Relaxed structures from a DFT study of interstitial O at the Ga core of the 90° Shockley partial in GaSb (F-43m)

They can include metastable forms and reference structures, such as a clean host or a free molecule. Learned potentials proposed many of the starting structures, and made any amorphous part.

The defect in the dipole's cell (Ga288OSb288), relaxed in r2SCAN:
577
Lattice="21.2393 -21.3152 0.0118 23.7565 21.3152 -0.032 0 0 17.3492" pbc="T T T"
Sb 16.972 -14.636 0.009
Sb 24.48 -14.649 0.002
Ga 19.482 -13.748 0.011
Sb 11.881 -11.09 0.02
Sb 19.444 -11.086 0.009
Sb 26.917 -11.076 -0.002
Ga 21.954 -10.206 0.006
Sb 29.427 -7.572 -0.001
Sb 21.986 -7.546 0.008
Ga 24.493 -6.656 0.004
Ga 31.916 -6.707 0.019
Ga 9.301 -6.622 0.011
Ga 16.989 -6.648 0
Sb 31.964 -4.056 0.016
Sb 9.206 -3.959 0.006
Sb 17.116 -3.989 -0.005
Sb 24.615 -3.995 0.004
Ga 4.129 -3.113 0.008
Ga 19.668 -3.109 0
Ga 27.125 -3.098 -0.005
Sb 3.685 -0.465 0.036
Ga 1.167 0.448 0.002
Ga 8.577 0.439 0.038
Sb 22.866 3.107 -0.003
Sb 38.346 3.064 0.003
Sb 15.529 3.229 0.002
Ga 25.387 4.013 -0.004
Ga 40.841 4.019 -0.013
Ga 18.005 4.054 0.003
Sb 33.098 6.608 0.022
Sb 18.069 6.686 0.007
Sb 25.504 6.669 -0.002
Ga 35.627 7.529 -0.007
Ga 20.552 7.563 -0.002
Ga 28.025 7.55 0.001
Sb 13.124 10.174 -0.014
Sb 20.572 10.209 0.002
Sb 28.063 10.213 -0.003
Ga 15.607 11.041 0.027
Ga 23.057 11.105 -0.008
Ga 30.579 11.1 0.009
Sb 23.014 13.759 -0.012
Sb 30.551 13.768 -0.008
Ga 18.05 14.571 -0.016
Ga 25.505 14.65 -0.016
Sb 25.392 17.305 -0.025
Ga 20.396 18.182 -0.02
Ga 33.074 3.914 0.069
Sb 15.58 13.677 0.068
Ga 34.463 -3.265 0.188
Ga 14.964 0.669 0.345
Sb 34.98 -0.685 0.694
Ga 12.687 0.644 1.379
Sb 37.617 -0.658 1.917
Sb 13.236 -3.862 2.003
Sb 11.9 3.133 2.025
Sb 28.178 -14.617 2.146
Ga 13.177 -6.548 2.091
Ga 15.872 -3.041 2.14
Sb 31.106 -0.499 2.123
Ga 26.29 0.461 2.095
Ga 42.499 0.471 2.137
Ga 7.01 4.063 2.114
Ga 14.307 4.136 2.143
Ga 9.417 7.569 2.109
Sb 21.644 17.287 2.147
Ga 24.111 18.194 2.144
Sb 18.38 -18.193 2.176
Ga 20.87 -17.293 2.177
Sb 20.749 -14.641 2.175
Ga 15.656 -13.792 2.179
Ga 23.241 -13.755 2.171
Sb 15.651 -11.104 2.172
Sb 23.2 -11.101 2.17
Sb 30.627 -11.115 2.151
Ga 33.124 -10.295 2.162
Ga 10.622 -10.153 2.192
Ga 18.176 -10.206 2.181
Ga 25.689 -10.204 2.171
Sb 33.111 -7.668 2.166
Sb 25.715 -7.553 2.171
Sb 10.633 -7.455 2.179
Sb 18.214 -7.533 2.189
Ga 20.742 -6.657 2.179
Ga 28.21 -6.677 2.163
Sb 5.43 -3.989 2.19
Sb 20.872 -3.994 2.186
Sb 28.305 -4.02 2.164
Ga 38 -3.272 2.166
Ga 30.798 -3.157 2.188
Ga 23.398 -3.092 2.169
Ga 7.933 -3.044 2.208
Sb 16.493 -0.435 2.203
Sb 23.742 -0.443 2.153
Ga 4.939 0.447 2.176
Ga 18.967 0.452 2.181
Sb 4.573 3.104 2.156
Sb 19.164 3.108 2.173
Sb 26.643 3.108 2.153
Ga 36.932 3.863 2.165
Ga 21.657 4.004 2.17
Ga 29.211 3.97 2.161
Sb 29.298 6.645 2.161
Sb 36.884 6.573 2.154
Sb 14.356 6.747 2.174
Sb 21.769 6.658 2.167
Ga 31.842 7.51 2.204
Ga 16.849 7.557 2.178
Ga 24.264 7.561 2.166
Sb 16.853 10.188 2.19
Sb 24.301 10.218 2.164
Sb 31.868 10.206 2.176
Ga 19.328 11.085 2.171
Ga 26.804 11.11 2.163
Sb 19.286 13.731 2.169
Sb 26.774 13.77 2.157
Ga 21.758 14.634 2.159
Ga 29.279 14.668 2.164
Sb 23.758 20.852 2.152
Ga 35.585 -6.821 2.276
Sb 7.467 -0.407 2.254
Sb 34.287 3.011 2.291
Sb 35.558 -4.189 2.375
Ga 33.55 0.445 2.612
Sb 12.867 -0.408 3.89
Ga 12.108 -2.956 4.23
Sb 41.214 -0.466 4.241
Ga 29.877 0.449 4.244
Ga 38.643 0.452 4.199
Ga 10.69 4.038 4.221
Sb 22.116 -18.205 4.347
Ga 24.591 -17.306 4.346
Sb 16.968 -14.65 4.341
Sb 24.476 -14.657 4.341
Ga 19.48 -13.761 4.342
Ga 26.953 -13.768 4.335
Sb 19.447 -11.1 4.341
Sb 26.904 -11.123 4.335
Ga 29.388 -10.26 4.322
Ga 14.395 -10.153 4.33
Ga 21.955 -10.215 4.339
Sb 21.99 -7.557 4.34
Sb 29.381 -7.627 4.331
Sb 14.411 -7.459 4.304
Ga 31.88 -6.854 4.334
Ga 24.492 -6.657 4.337
Ga 9.386 -6.46 4.348
Sb 31.881 -4.236 4.33
Sb 24.612 -4.001 4.333
Sb 9.42 -3.743 4.343
Ga 4.102 -3.118 4.348
Ga 19.628 -3.08 4.35
Ga 27.116 -3.108 4.328
Sb 3.728 -0.459 4.348
Sb 27.391 -0.454 4.305
Ga 1.225 0.456 4.328
Sb 15.464 3.093 4.287
Sb 22.877 3.106 4.336
Sb 38.315 3.097 4.318
Sb 8.186 3.258 4.318
Ga 17.94 3.99 4.339
Ga 25.401 4.009 4.325
Ga 40.838 4.006 4.305
Sb 18.046 6.641 4.343
Sb 10.652 6.684 4.257
Sb 25.519 6.673 4.328
Ga 20.532 7.534 4.335
Ga 35.629 7.514 4.334
Ga 13.118 7.58 4.337
Ga 28.042 7.566 4.326
Sb 13.113 10.206 4.342
Sb 20.561 10.185 4.334
Sb 28.09 10.239 4.326
Ga 23.045 11.092 4.334
Ga 30.613 11.153 4.335
Sb 23.006 13.748 4.329
Sb 30.622 13.842 4.323
Ga 18.048 14.591 4.347
Ga 25.494 14.64 4.324
Sb 25.375 17.295 4.315
Ga 20.402 18.198 4.312
Sb 11.882 -11.101 4.352
Ga 16.958 -6.603 4.354
Sb 39.211 -4.076 4.361
Sb 17.052 -3.93 4.365
Sb 20.007 -0.435 4.424
Ga 15.315 0.412 4.378
Ga 22.554 0.455 4.362
Sb 30.437 3.065 4.357
Sb 33.093 6.597 4.405
Ga 15.614 11.021 4.367
Sb 15.598 13.65 4.407
Ga 34.29 -3.292 4.541
Ga 8.369 0.639 4.514
Ga 33.057 3.901 4.466
O 10.074 0.171 4.743
Sb 33.803 -0.697 5.064
Ga 11.446 0.587 5.845
Sb 31.155 -0.672 6.262
Sb 37.66 -0.505 6.433
Ga 42.475 0.456 6.417
Sb 11.844 3.169 6.406
Ga 9.43 7.556 6.439
Sb 18.354 -18.204 6.511
Ga 20.851 -17.307 6.514
Sb 20.736 -14.651 6.515
Sb 28.181 -14.608 6.523
Ga 23.232 -13.768 6.513
Ga 15.704 -13.74 6.509
Sb 15.675 -11.069 6.494
Sb 23.188 -11.112 6.512
Sb 30.632 -11.119 6.485
Ga 33.116 -10.26 6.521
Ga 10.622 -10.156 6.517
Ga 18.197 -10.194 6.507
Ga 25.678 -10.221 6.502
Sb 25.697 -7.572 6.507
Sb 33.107 -7.633 6.53
Sb 10.63 -7.458 6.511
Sb 18.231 -7.532 6.503
Ga 20.756 -6.656 6.506
Ga 28.191 -6.715 6.501
Ga 13.17 -6.547 6.497
Sb 28.255 -4.071 6.504
Sb 5.427 -4.002 6.503
Sb 20.884 -3.998 6.502
Sb 13.225 -3.856 6.493
Ga 30.743 -3.273 6.478
Ga 37.958 -3.17 6.508
Ga 23.411 -3.099 6.504
Ga 7.924 -3.043 6.494
Sb 23.765 -0.452 6.518
Ga 26.27 0.479 6.495
Sb 4.581 3.112 6.507
Sb 19.139 3.094 6.513
Sb 26.623 3.123 6.505
Ga 14.328 4.012 6.469
Ga 21.646 3.99 6.502
Ga 29.172 4.009 6.496
Ga 37.038 3.993 6.525
Ga 7.024 4.074 6.523
Sb 21.762 6.65 6.504
Sb 14.342 6.657 6.484
Sb 29.283 6.672 6.505
Sb 36.95 6.661 6.5
Ga 16.826 7.528 6.512
Ga 24.264 7.548 6.497
Ga 31.819 7.55 6.54
Sb 16.845 10.167 6.534
Sb 24.301 10.207 6.498
Sb 31.86 10.231 6.513
Ga 19.326 11.058 6.503
Ga 26.805 11.098 6.495
Sb 19.295 13.703 6.5
Sb 26.772 13.759 6.489
Ga 21.758 14.642 6.495
Ga 29.276 14.655 6.485
Sb 21.648 17.3 6.486
Ga 24.118 18.205 6.484
Sb 23.779 20.866 6.461
Ga 35.593 -6.808 6.58
Sb 35.564 -4.177 6.648
Ga 15.823 -3 6.562
Sb 7.284 -0.44 6.644
Ga 4.811 0.447 6.571
Ga 18.712 0.451 6.599
Sb 34.519 3.064 6.635
Sb 16.119 -0.345 6.763
Ga 35.235 0.49 6.944
Sb 11.094 -0.436 8.309
Ga 30.143 0.451 8.544
Sb 14.447 -7.514 8.641
Ga 11.722 -3.029 8.58
Sb 27.56 -0.458 8.596
Sb 41.374 -0.467 8.624
Ga 38.894 0.437 8.553
Sb 30.476 3.093 8.636
Ga 10.694 4.1 8.588
Sb 10.651 6.722 8.618
Sb 22.111 -18.205 8.685
Ga 24.588 -17.307 8.684
Sb 24.484 -14.652 8.681
Sb 16.972 -14.635 8.683
Ga 19.482 -13.748 8.686
Ga 26.95 -13.718 8.68
Sb 11.88 -11.088 8.691
Sb 19.444 -11.086 8.683
Sb 26.918 -11.078 8.675
Ga 14.406 -10.191 8.667
Ga 21.954 -10.205 8.68
Ga 29.413 -10.219 8.653
Sb 29.427 -7.572 8.669
Sb 21.986 -7.546 8.682
Ga 24.493 -6.656 8.678
Ga 31.917 -6.708 8.691
Ga 9.302 -6.619 8.686
Ga 16.986 -6.646 8.677
Sb 31.964 -4.057 8.689
Sb 39.203 -4.103 8.653
Sb 9.211 -3.956 8.684
Sb 17.114 -3.986 8.673
Sb 24.614 -3.996 8.678
Ga 4.142 -3.102 8.686
Ga 19.665 -3.108 8.679
Ga 27.125 -3.099 8.669
Sb 20.04 -0.463 8.688
Ga 1.198 0.45 8.71
Ga 8.611 0.458 8.729
Ga 22.546 0.458 8.665
Sb 8.273 3.126 8.655
Sb 22.864 3.106 8.675
Sb 38.346 3.065 8.678
Sb 15.528 3.238 8.684
Ga 33.074 3.914 8.743
Ga 25.386 4.013 8.673
Ga 40.842 4.02 8.662
Ga 18.006 4.054 8.682
Sb 33.098 6.608 8.696
Sb 18.071 6.687 8.682
Sb 25.503 6.67 8.674
Ga 35.627 7.531 8.666
Ga 13.14 7.552 8.65
Ga 20.554 7.565 8.674
Ga 28.024 7.551 8.676
Sb 13.126 10.179 8.659
Sb 20.575 10.211 8.677
Sb 28.063 10.214 8.672
Ga 15.609 11.044 8.701
Ga 23.06 11.108 8.667
Ga 30.58 11.102 8.685
Sb 15.581 13.68 8.742
Sb 23.019 13.764 8.663
Sb 30.553 13.771 8.666
Ga 18.051 14.572 8.66
Ga 25.511 14.656 8.66
Sb 25.403 17.313 8.651
Ga 20.396 18.183 8.656
Sb 3.732 -0.45 8.779
Ga 34.462 -3.266 8.861
Ga 14.952 0.682 9.034
Sb 34.978 -0.685 9.365
Ga 12.676 0.656 10.084
Sb 37.613 -0.657 10.59
Sb 13.241 -3.871 10.694
Sb 11.886 3.154 10.72
Sb 20.749 -14.639 10.85
Sb 28.189 -14.622 10.828
Ga 23.243 -13.755 10.847
Sb 15.651 -11.104 10.845
Sb 23.201 -11.1 10.844
Sb 30.626 -11.098 10.823
Ga 33.127 -10.291 10.835
Ga 25.69 -10.204 10.847
Sb 33.112 -7.665 10.84
Sb 25.716 -7.553 10.844
Ga 28.211 -6.679 10.836
Ga 13.179 -6.556 10.776
Sb 28.306 -4.022 10.837
Ga 37.999 -3.272 10.84
Ga 23.399 -3.094 10.844
Ga 15.87 -3.046 10.821
Sb 31.108 -0.5 10.796
Sb 23.746 -0.445 10.83
Ga 26.293 0.46 10.77
Ga 42.495 0.473 10.813
Sb 4.593 3.103 10.839
Sb 26.644 3.107 10.828
Ga 36.931 3.864 10.839
Ga 21.653 4.002 10.847
Ga 29.212 3.97 10.835
Ga 7.031 4.054 10.799
Ga 14.296 4.149 10.817
Sb 29.298 6.645 10.836
Sb 36.883 6.574 10.827
Sb 21.767 6.657 10.843
Sb 14.356 6.758 10.849
Ga 9.416 7.592 10.78
Ga 24.264 7.564 10.842
Sb 24.305 10.223 10.839
Ga 19.33 11.086 10.846
Ga 26.809 11.119 10.838
Sb 19.287 13.732 10.843
Sb 26.786 13.782 10.833
Ga 21.76 14.635 10.833
Ga 29.294 14.688 10.838
Sb 21.647 17.287 10.822
Ga 24.114 18.195 10.818
Sb 23.753 20.852 10.833
Sb 18.382 -18.19 10.851
Ga 20.872 -17.291 10.854
Ga 15.655 -13.792 10.852
Ga 10.623 -10.158 10.866
Ga 18.176 -10.207 10.855
Sb 10.635 -7.461 10.851
Sb 18.214 -7.535 10.862
Ga 20.743 -6.659 10.853
Sb 5.454 -3.961 10.864
Sb 20.872 -3.996 10.861
Ga 30.799 -3.158 10.861
Ga 7.964 -3.013 10.894
Sb 16.428 -0.431 10.924
Ga 18.92 0.446 10.88
Ga 5.077 0.459 10.91
Sb 19.158 3.102 10.853
Ga 31.842 7.509 10.879
Ga 16.851 7.559 10.852
Sb 16.855 10.191 10.865
Sb 31.869 10.204 10.851
Ga 35.585 -6.818 10.951
Sb 35.557 -4.188 11.049
Sb 34.287 3.011 10.964
Sb 7.676 -0.347 11.063
Ga 33.551 0.444 11.285
Sb 12.698 -0.384 12.595
Ga 12.087 -2.979 12.911
Sb 41.202 -0.467 12.91
Ga 29.881 0.448 12.917
Ga 38.634 0.452 12.871
Ga 10.677 4.11 12.912
Sb 10.657 6.737 12.932
Sb 22.124 -18.201 13.02
Ga 24.601 -17.304 13.021
Sb 24.48 -14.655 13.015
Sb 16.966 -14.65 13.014
Ga 19.478 -13.76 13.015
Ga 26.958 -13.768 13.01
Sb 11.882 -11.104 13.026
Sb 19.447 -11.1 13.015
Sb 26.906 -11.122 13.01
Ga 29.388 -10.255 12.999
Ga 14.395 -10.159 13.006
Ga 21.955 -10.216 13.013
Sb 21.992 -7.558 13.013
Sb 29.381 -7.623 13.007
Sb 14.414 -7.467 12.983
Ga 31.881 -6.853 13.009
Ga 24.493 -6.658 13.01
Ga 16.961 -6.608 13.029
Ga 9.388 -6.493 13.028
Sb 31.881 -4.236 13.005
Sb 39.21 -4.075 13.035
Sb 24.615 -4.003 13.006
Sb 17.054 -3.936 13.042
Sb 9.413 -3.782 13.026
Ga 4.109 -3.112 13.019
Ga 19.629 -3.085 13.026
Ga 27.119 -3.111 13.003
Sb 3.749 -0.453 13.012
Sb 27.398 -0.457 12.977
Ga 1.238 0.461 12.993
Ga 22.554 0.454 13.034
Sb 15.444 3.098 12.96
Sb 22.878 3.105 13.01
Sb 30.439 3.065 13.031
Sb 38.312 3.098 12.992
Sb 8.21 3.228 12.999
Ga 17.93 3.983 13.014
Ga 25.402 4.008 12.999
Ga 40.835 4.007 12.978
Sb 18.039 6.636 13.019
Sb 25.519 6.672 13.002
Ga 20.527 7.531 13.01
Ga 35.629 7.511 13.008
Ga 13.13 7.599 13.015
Ga 28.041 7.565 13
Sb 13.118 10.22 13.018
Sb 20.56 10.183 13.008
Sb 28.089 10.238 13
Ga 15.619 11.029 13.042
Ga 23.045 11.093 13.008
Ga 30.611 11.149 13.009
Sb 23.008 13.749 13.003
Sb 30.62 13.838 12.999
Ga 18.049 14.593 13.021
Ga 25.498 14.643 12.997
Sb 25.38 17.299 12.988
Ga 20.401 18.198 12.984
Sb 20.006 -0.44 13.099
Ga 15.185 0.425 13.084
Ga 33.058 3.9 13.14
Sb 33.093 6.596 13.079
Sb 15.6 13.655 13.082
Ga 34.29 -3.291 13.216
Ga 8.801 0.659 13.341
Sb 33.805 -0.697 13.739
Ga 11.073 0.643 14.396
Sb 31.156 -0.671 14.937
Sb 37.659 -0.505 15.108
Ga 42.463 0.456 15.078
Sb 11.821 3.136 15.058
Ga 14.308 3.999 15.145
Ga 9.428 7.569 15.122
Sb 23.761 20.863 15.11
Sb 18.351 -18.203 15.182
Ga 20.849 -17.305 15.184
Sb 20.734 -14.649 15.188
Sb 28.187 -14.614 15.194
Ga 23.231 -13.766 15.184
Ga 15.704 -13.742 15.184
Sb 15.676 -11.073 15.169
Sb 23.188 -11.11 15.185
Sb 30.631 -11.109 15.165
Ga 33.117 -10.257 15.199
Ga 10.624 -10.164 15.194
Ga 18.198 -10.197 15.182
Ga 25.678 -10.219 15.175
Sb 25.697 -7.571 15.181
Sb 33.107 -7.63 15.207
Sb 10.634 -7.469 15.193
Sb 18.234 -7.536 15.177
Ga 20.759 -6.659 15.18
Ga 28.191 -6.715 15.179
Ga 13.171 -6.551 15.172
Sb 28.256 -4.071 15.18
Sb 5.422 -4.001 15.177
Sb 20.888 -4.002 15.176
Sb 13.22 -3.86 15.168
Ga 30.744 -3.272 15.154
Ga 37.958 -3.17 15.183
Ga 23.414 -3.1 15.177
Ga 7.918 -3.046 15.171
Ga 15.819 -3.007 15.235
Sb 23.776 -0.454 15.184
Sb 7.329 -0.429 15.246
Ga 4.846 0.455 15.217
Ga 26.278 0.479 15.165
Sb 4.592 3.116 15.181
Sb 19.136 3.091 15.185
Sb 26.626 3.122 15.178
Ga 21.644 3.988 15.174
Ga 29.173 4.008 15.17
Ga 37.037 3.992 15.2
Ga 7.041 4.067 15.194
Sb 14.331 6.648 15.162
Sb 21.76 6.649 15.177
Sb 29.284 6.671 15.179
Sb 36.949 6.66 15.175
Ga 16.817 7.52 15.187
Ga 24.262 7.547 15.171
Ga 31.819 7.548 15.214
Sb 16.841 10.162 15.208
Sb 24.3 10.207 15.173
Sb 31.86 10.229 15.187
Ga 19.323 11.054 15.177
Ga 26.805 11.097 15.17
Sb 19.293 13.7 15.174
Sb 26.772 13.759 15.164
Ga 21.756 14.639 15.168
Ga 29.277 14.655 15.162
Sb 21.646 17.297 15.158
Ga 24.115 18.203 15.154
Ga 35.594 -6.806 15.256
Sb 35.564 -4.176 15.323
Ga 18.7 0.449 15.261
Sb 34.519 3.063 15.31
Sb 16.102 -0.35 15.425
Ga 35.234 0.49 15.621
Sb 11.067 -0.408 16.92
Ga 11.708 -3.005 17.237
Ga 38.895 0.436 17.227
Ga 30.143 0.451 17.219
Ga 10.69 4.079 17.248
Ga 26.947 -13.715 17.345
Ga 14.407 -10.193 17.342
Ga 29.413 -10.219 17.335
Sb 14.449 -7.517 17.314
Sb 39.202 -4.104 17.327
Sb 20.057 -0.465 17.337
Sb 27.56 -0.457 17.271
Sb 41.377 -0.467 17.295
Ga 22.559 0.459 17.326
Sb 8.265 3.114 17.336
Sb 30.475 3.094 17.311
Sb 10.649 6.705 17.29
Ga 13.134 7.546 17.329
Sb 22.106 -18.205 17.353
Ga 24.581 -17.303 17.35
